We ran r2SCAN+rVV10 on the point defect Zn_{Mo} in 2H-molybdenum(IV) telluride [#194] (remark: this charge state isn't settled) and found that its Bader charge of the Zn atom in charge state +1 is 0.43 e, its Bader charge of the Zn atom in charge state 0 is 0.40 e, its Bader charge of the Zn atom in charge state -1 is 0.46 e and its Bader charge of the Zn atom in charge state -3 is 0.59 e. When a top Zn atom (originally bonded to 4 Cl) carrying 2 py (py = pyridine) on (100) face of ZnCl2 in the δ phase (in-plane supercell area: 1.82 nm2) is calculated with r2SCAN+rVV10, the Zn Bader charge is 1.22 e, the summed ligand Bader charge is 0.29 e, the Δz(Zn), outward positive is 1.37 Å, the smallest bond length linking the zinc atom to the surface is 2.26 Å and the residual coordination number of the Zn atom to the surface is 2. When a top Zn atom (originally bonded to 5 F) carrying 1 CH3CN on ZnF2(110) slab (in-plane supercell area: 1.65 nm2) is calculated with r2SCAN+rVV10, the Zn Bader charge is 1.52 e, the summed ligand Bader charge is 0.10 e, the Δz(Zn), outward positive is 0.17 Å, the smallest bond length linking the zinc atom to the surface is 2.04 Å and the residual coordination number of the Zn atom to the surface is 5.